Computed values

| Compound | Space group | System | Functional | Remark | Surface formation energy [J/m2] | experiment |
|---|---|---|---|---|---|---|
| CsLaCdN2 | Cmc21, orthorhombic | (100) surface plane, 3.7 Å thick | DFT-PBE | doubtful: it includes the strain energy of another functional's geometry | 0.5 | - |
| AgCu | P4/nmm, tetragonal | (110) surface plane, 4.0 Å thick | DFT-PBEsol | - | 1.4 | - |
| chalcopyrite MgSiAs2 | - | (110) surface plane, 8.4 Å thick | DFT-r2SCAN | doubtful: it includes the strain energy of another functional's geometry | 0.7 | - |
| wurtzite CdTe | P63mc | (11-20) surface, 11.7 Å film | DFT-PBE | - | 0.2 | - |
| PtCu2 | P-3m1, trigonal | (11-20) surface plane, 5.4 Å thick | DFT-PBEsol | doubtful: it includes the strain energy of another functional's geometry | 2.1 | - |
| rock-salt CdO | - | (110) surface plane, 5.1 Å thick | SevenNet-l3i5 (machine-learned potential) | - | 1.2 | CdO (Fm-3m): mean surface energy = 0.5 J/m² (rough surface enthalpy from heat of dissolution of powder, heat of solution calorimetry) |
| MnP-type PtGe | Pnma, orthorhombic | (001) surface plane, 15.2 Å thick | DFT-r2SCAN | - | 1.2 | - |
| Cu3In2AlO6 | C2/m, monoclinic | (100) surface plane, 14.1 Å thick | DFT-PBEsol | - | 1.8 | - |
| RuIr | P-6m2, hexagonal | (11-20) surface plane, 9.6 Å thick | DFT-PBE | - | 3.2 | - |
| CuPt-ordered InGaSb2 | R3m | (11-20) surface, 6.6 Å film | DFT (LDA) | - | 0.6 | - |
| Ta2O5 | Pmmn | (010) surface, 19.5 Å film | DFT (LDA) | doubtful: it includes the strain energy of another functional's geometry | 1.0 | - |
| MnCrGe2 | Fm-3m | (110) surface, 6.2 Å film | MACE-MPA-0 (machine-learned potential) | - | 0.6 | - |
| CoNi2Si6 | I4/mmm, tetragonal | (100) surface plane, 7.6 Å thick | DFT-PBEsol | - | 1.6 | - |
| MgZnO2 | R-3m | (11-20) surface, 7.6 Å film | PBE+D3(BJ) | doubtful: it includes the strain energy of another functional's geometry | 2.5 | - |
| Sc4InN5 | I4/m, tetragonal | (001) surface plane, 4.5 Å thick | rev-vdW-DF2 | doubtful: it includes the strain energy of another functional's geometry | 1.3 | - |
| NaNCO | R3m, rhombohedral | (11-20) surface plane, 8.6 Å thick | DFT-PBE | doubtful: it includes the strain energy of another functional's geometry | 0.3 | - |
| anatase-type ZrO2 | - | (001) surface plane, 16.2 Å thick | DFT-PBE | - | 1.1 | ZrO2 (monoclinic, P21/c): mean surface energy = 2.9 J/m² (surface enthalpy, hydrated surface, averaged over facets, calorimetry on nanoparticles) |
| monoclinic CoGe | C2/m | (100) surface, 11.6 Å film | SevenNet-l3i5 (machine-learned potential) | - | 1.6 | - |
| CdZnSe2 | R3m, rhombohedral | (11-20) surface plane, 8.4 Å thick | Stillinger-Weber (force field) | - | 0.8 | - |
| VTaO4 | Cmmm | (010) surface, 13.3 Å film | MACE-MPA-0 (machine-learned potential) | - | 0.5 | - |
| zinc-blende HgSe | F-43m | (110) surface, 10.9 Å film | Stillinger-Weber (force field) | - | 0.5 | - |
| RuMnO4 | Cmmm, orthorhombic | (010) surface plane, 9.6 Å thick | MACE-MPA-0 (machine-learned potential) | - | 0.3 | - |
| hcp Ag | - | (0001) surface plane, 4.7 Å thick | RPBE | doubtful: it includes the strain energy of another functional's geometry | 0.5 | Ag (Fm-3m): mean surface energy = 1.1 J/m² (at the melting point) |
| Sc2O3 | R-3c, rhombohedral | (0001) surface plane, 4.8 Å thick | DFT-PBEsol | doubtful: it includes the strain energy of another functional's geometry | 1.6 | - |